## potassium lithium plutonium oxide K3LiPu2O9 [P-3m1]
r2SCAN+U results
magnetization M: 0.00 μ_B/atom

## iron copper nitride Fe3CuN [Pm-3m]
r2SCAN results
heat of formation: 0.00 eV atom⁻¹

## magnesium phosphide MgP4 [P4_12_12]
r2SCAN results
electronic band gap at the r2SCAN level without SOC: 1.67 eV

## Mg(NO3)2·2H2O [P2_1/c]
r2SCAN+rVV10 results
bulk modulus: 27 GPa

## silver palladium selenide AgPd6Se8 [R-3]
r2SCAN results
absorptive part of the interband relative permittivity at 3 eV: 7.4
absorptive part of the interband relative permittivity at 5 eV: 5.3

## LaBi2O4I [P4/mmm]
r2SCAN results
average electron effective mass: 0.25 mₑ

## ScMg2Cu intermetallic [I4/mmm]
r2SCAN results
CIELAB lightness L*: 80
CIELAB a*: 1
b* (CIELAB color): 7
colour coordinate C* (CIELAB): 7

## ScNi4As2 [P42/mnm]
r2SCAN results
elastic tensor component C11: 225 GPa
elastic tensor component C12: 131 GPa
elastic tensor component C13: 137 GPa
elastic tensor component C33: 273 GPa
elastic tensor component C44: 75.4 GPa
elastic tensor component C66: 74.1 GPa